Computed values

[r2SCAN molecular dynamics] Si(100)-(2×1), with one Cl on each dimer atom, one impact of a neutral 35 eV Ar atom, incident along the normal, aimed at a point 0.1 Å from the highest Si atom, on a line that passes 0.75 Å from Cl 1.9 Å above the top and 0.10 Å from Si at the top, slab at 0 K, depths below the host's highest atom, negative above it (remark: one trajectory, not a mean): nearest-neighbor distance of the projectile at t = 1 fs = 3.65 Å, nearest-neighbor distance of the projectile at t = 6 fs = 3.02 Å, nearest-neighbor distance of the projectile at t = 11 fs = 2.40 Å, nearest-neighbor distance of the projectile at t = 16.2 fs = 1.84 Å, nearest-neighbor distance of the projectile at t = 21.1 fs = 1.58 Å, nearest-neighbor distance of the projectile at t = 22.6 fs = 1.59 Å
[HSE06] 4H-carborundum, interstitial Fe, most stable geometry for each charge state (remark: not checked against measurements): lowest principal value of the force dipole tensor at defect charge q = 0 (positive when it dilates the crystal) = 12.2 eV, intermediate eigenvalue of the elastic dipole tensor in charge state 0 (positive for lattice expansion) = 14.9 eV, largest eigenvalue of the defect force-dipole tensor at charge 0 (positive when the defect expands the lattice) = 14.9 eV
[r2SCAN ΔSCF] amorphous indium gallium zinc oxide with an atomic ratio of In:Ga:Zn = 1:1:2, O atom (of a hydroxyl; neighbours Zn at 1.92 Å (which has 4 O), Zn at 2.01 Å (4 O), In at 2.45 Å (6 O); H at 0.988 Å; 0.99 Å from the defect) at interstitial H (charge +1; as a hydroxyl; nearest metals Zn at 2.3 Å, Zn at 2.5 Å, Ga at 2.5 Å, In at 2.9 Å and Ga at 3.0 Å) (remark: a learned potential made the glass; without the cell's charged background, about 0.2 eV higher per unit of positive charge): core-electron binding energy shift ΔCEBE of O 1s from the O mean in the defect-free film = 1.10 eV
[ωB97M-V//r2SCAN+rVV10] methylated amorphous SiO2 (a model of SiOCH), with 2.8 Si-CH3 and 1.4 OH per nm², (1,3-cyclohexadiene)(p-cymene)ruthenium adsorbed on a full inhibitor layer of bis(dimethylamino)dimethylsilane (bound by SiMe2(NMe2)2 + H* → SiC4H12N* + C2H7N; 0.7 per nm²), 1.45 nm² cell (remark: not checked against measurements; one patch of a glass that a learned potential made; the slab may have a lower form): adsorption energy for molecular (undissociated) adsorption, negative if favourable = -0.98 eV
[PBEsol on r2SCAN geometries] an extra K atom in amorphous MgAl2O4, Fermi level at mid-gap (remark: not checked against measurements; a learned potential made the glass): lowest-energy charge state = 1 e
[LAK on r2SCAN geometries] underdense amorphous InGaZnO4 of density 5.53 g/cm³, In atom (with a share of the trapped electrons; neighbours O at 2.22, 2.31, 2.36 and 2.43 Å; nearest metal Zn at 2.96 Å; 2.47 Å from the defect) at interstitial H (charge -1; as a hydroxyl; nearest metals Zn at 2.4 Å, In at 2.5 Å, In at 2.5 Å, In at 2.6 Å and Ga at 2.9 Å) (remark: such values missed their lab check, which had only other elements; a learned potential made the glass; it may ionize in a larger cell; metals trap two of the electrons, and in HSE06 such forms are almost never as stable as charge +1): ¹¹⁵In nuclear quadrupole coupling constant (C_Q) = 173 MHz, η (EFG) = 0.69
[LAK on r2SCAN geometries] amorphous form of Ga2O3, O atom (bonded to 3 Ga; 2.70 Å from the defect) at an O vacancy (charge 0; the missing O was bonded to 3 Ga; nearest metals Ga at 1.3 Å, Ga at 1.8 Å, Ga at 1.9 Å, Ga at 3.2 Å and Ga at 3.4 Å) (remark: such values missed their lab check; a learned potential made the glass; includes a lasting rearrangement of the glass): nuclear quadrupole coupling constant C_Q of ¹⁷O = 4.83 MHz
[HSE06] rutile titanium(IV) oxide, Fe substitutional on Ti, charge -2, spin 2, about D2h symmetry, nucleus: O with 2 Ti at 1.86 Å and 1 Fe at 2.10 Å, 2.1 Å from the atom with the most spin, mean of 4 alike: Fermi contact hyperfine coupling a_iso of ¹⁷O = -9.31 MHz, ¹⁷O dipolar hyperfine coupling T (A∥ = a_iso + 2T) = -1.49 MHz, eQV_zz/h at the ¹⁷O nucleus = 1.25 MHz, quadrupole asymmetry parameter = 0.78, net unpaired spin inside the atomic Voronoi polyhedron = 0.034 electrons, spin-up minus spin-down s occupation in the atom's PAW sphere = 0.004 electrons
[HSE06] Mo6LuSe8 (space group R-3, No. 148), r2SCAN-relaxed structure: ballistic-limit conductance per cross-sectional area, current crossing the (0001) plane = 0.228 ×10¹⁵ S/m², ballistic-limit conductance per cross-sectional area, current crossing the (10-10) plane = 0.0989 ×10¹⁵ S/m², ballistic-limit conductance per cross-sectional area, current crossing the (11-20) plane = 0.100 ×10¹⁵ S/m², ballistic-limit conductance per cross-sectional area, current crossing the (10-11) plane = 0.151 ×10¹⁵ S/m²
[ωB97M-V//ωB97X-D3(BJ)] dissociative electron attachment to gas-phase HfH2 yielding HfH⁻ + H (remark: not checked against measurements; spin-contaminated): thermochemical reaction threshold ΔE(0 K) = 2.67 eV
[RPBE on rescaled r2SCAN geometries] copper (space group Fm-3m, No. 225), suspended 1.35 nm diameter [100]-oriented nanowire, 45 atoms per unit cell, T = 300 K, transport along the wire axis (remark: not checked against measurements): ballistic conductance = 18.2 G₀, area-specific ballistic conductance G_bal/A = 0.930 ×10¹⁵ S/m², per-area ballistic conductance ratio (G/A)/(G/A)_bulk = 0.885, CRTA conductivity divided by the bulk value at identical τ = 0.748
[transition-state theory on r2SCAN+rVV10] Si(001)-(2×1) with all other surface sites capped by H, reaction GeCl4(g) → GeCl3* + Cl* (dissociative adsorption) at the two atoms of one dimer (bare Ge and bare Ge), surface supercell of 2.36 nm² (remark: this method missed its lab check on barriers): log₁₀ of the first-order rate constant for reaction from the adsorbed state, in s⁻¹, at 800 °C = 11.4, log₁₀ of the first-order rate constant for reaction from the adsorbed state, in s⁻¹, at 1000 °C = 11.5
[LAK + Landauer transport] Σ19 (32-50) twin boundary in WC-type MoP (remark: the same calculation in r2SCAN missed its lab check on pure metals' clean boundaries): specific resistance = 2.88 fΩ m², electron reflection coefficient R (mean) = 62.7 %, Landauer conductance per unit cross-sectional area = 0.2180 ×10¹⁵ S/m²
[r2SCAN+rVV10] 2H-tungsten(IV) selenide (space group P6_3/mmc, No. 194), interstitial Ag (remark: the spin is unsure; a lower state may be missing): number of unpaired electrons (q = +1) = 0.0, number of unpaired electrons (q = 0) = 1, μ_Ag in the PAW sphere at defect charge state q = 0 = 0.08 Bohr magnetons
[optB88-vdW//rev-vdW-DF2] the reaction N2O* → N2* + O* on Ir(111) (remark: not checked against measurements): ΔE of reaction with adsorbates at infinite separation = -2.36 eV
[ωB97X-D3(BJ)] gaseous GeF(NH2)2⁻, singlet, anion of: diamidofluorogermanium: ZPE correction = 1.412 eV, minimum harmonic frequency ω_min = 58 cm-1, highest harmonic frequency ω_max = 3583 cm-1
[HISS] α-germanium, interstitial Ge, μ_tot(q = +2) = 0 μB, μ_tot(q = +1) = 1 μB (remark: one charge is never the lowest (negative U); one vibration describes it poorly; from an extrapolated curve; such values missed their lab check): Huang–Rhys factor on the q = +1 potential energy surface, starting from the q = +2 structure = 57
[PBE0-D3(BJ)] gaseous Ge(NMe2)3(OiPr): shortest centre–ligand Ge–N bond length = 1.811 Å, maximum Ge-N distance between the central atom and its ligands = 1.827 Å, interatomic distance between the central germanium atom and the oxygen atom of the ligand = 1.774 Å, intrinsic atomic orbital partial charge on the central germanium = 1.39 e, Bader charge of the central Ge atom = 2.27 e
[r2SCAN] α-gallium mononitride, Fe substitutional on Ga paired with a Si substitutional on Ga, charge +1, C1 symmetry, local vibrational mode: the 6th highest of 7, in a phonon gap (remark: its lab check passed, but had no case like this): isotopic shift Δν in the harmonic approximation (³⁰Si relative to ²⁸Si at the Si atom of the defect) = -5.7 cm-1
[r2SCAN + SOC] Bi2GaLa (space group P6/mmm, No. 191), r2SCAN-relaxed structure (remark: without dispersion, so weakly bound layers or chains may lie too far apart): ballistic-limit conductance per cross-sectional area, current crossing the (0001) plane = 0.225 ×10¹⁵ S/m², ballistic-limit conductance per cross-sectional area, current crossing the (10-10) plane = 0.113 ×10¹⁵ S/m², ballistic-limit conductance per cross-sectional area, current crossing the (11-20) plane = 0.113 ×10¹⁵ S/m², ballistic-limit conductance per cross-sectional area, current crossing the (10-11) plane = 0.215 ×10¹⁵ S/m²
[ωB97M-V//ωB97X-D3(BJ)] electron-induced heterolytic cleavage CF3O → COF2⁺ + F⁻ in the gas phase, parent molecule: trifluoromethoxy radical (remark: not checked against measurements): thermochemical reaction threshold ΔE(0 K) = 10.56 eV
[r2SCAN+rVV10//rev-vdW-DF2] reaction Ti(N(CH3)2)3(Cp)* + H* → Ti(N(CH3)2)3* + CpH* on Si-terminated C54-TiSi2(111) (remark: the same calculation in rev-vdW-DF2 missed its lab check; the saddle is only one stage's, and another may be higher; DFT didn't follow the whole path): E_TS − E_IS, with the reactants adsorbed separately as the initial state = 2.14 eV
[transition-state theory on r2SCAN+rVV10 (no better than guessing on published processes)] bare W(110) vs. amorphous Si3N4, NH2 and NH densities 4.3 and 4.3 nm⁻², initial uptake of HfI4 after the inhibitor aniline (100 Pa; a full layer wherever it stays), under 10 Pa of precursor (remark: this method missed its lab check on sticking probabilities; first steps on ideal surfaces, not a film's selectivity; one patch of a glass that a learned potential made; the slab has a lower form; this approach missed its lab check on selectivity; uptake on Si3N4 may be too high; uptake on W(110) may be too high): log10 of the W(110)/Si3N4 uptake rate ratio at 150 °C = 0.0, log10 of the W(110)/Si3N4 uptake rate ratio at 250 °C = 0.0, log10 of the W(110)/Si3N4 uptake rate ratio at 350 °C = 0.0
[r2SCAN] Ga dangling bond back-bonded to three N atoms near the interface of SiO2 on the polar faces of Al0.25Ga0.75N, interface 1: metal-face Al0.25Ga0.75N(0001)/SiO2, 0.6 Å into Al0.25Ga0.75N (remark: one site in one model; the same calculation in HSE06 failed its lab check on Si and SiC): energy of the +1/0 transition level relative to the valence-band edge of Al0.25Ga0.75N = 2.38 eV